zinc-blende GaN (space group F-43m) / RPBE (remark: doubtful: it includes the strain energy of another functional's geometry) / energy relative to the wurtzite structure: 5.94 meV/atom
rock-salt indium nitride / optB86b-vdW (remark: doubtful: it includes the strain energy of another functional's geometry) / energy relative to the wurtzite structure: 155.9 meV/atom
AlN (aluminum nitride) (space group Fm-3m, #225) / LDA / energy relative to the wurtzite structure: 83.71 meV/atom